CuZrF6 (I4/mmm) | r2SCAN+U | ΔH_f -3.2 eV/atom
PdMnNaO4 (Imma) | r2SCAN+U | ΔH_f -1.4 eV/atom
NbAuAl (I4mm) | r²SCAN | ΔH_f -0.3 eV/atom
ordered Mg2IrSn0.5Ge0.5 (P-6m2) | r²SCAN | ΔH_f -0.5 eV/atom